DFT results

According to HSE06 hybrid DFT, Sr2InIrO6 (space group Fm-3m) has a calculated band gap of 1.14 eV. According to HSE06 hybrid DFT, Pt2SnBi2 (space group P21/m) has a calculated band gap of 0.00 eV. According to HSE06 hybrid DFT, La1 O4 Sc1 Sr1 (space group No. 36) has a calculated band gap of 5.40 eV. According to r2SCAN meta-GGA, Au1 Ba1 Ge2 Si1 Sr1 (space group No. 69) has a calculated band gap of 0.00 eV.